Simulation summary

With MACE-MPA-0 (machine-learned potential), we obtain for Sc3S (No. 63) (+3% uniaxial strain along [010]) a mean atomic volume of 20.5 A^3/atom.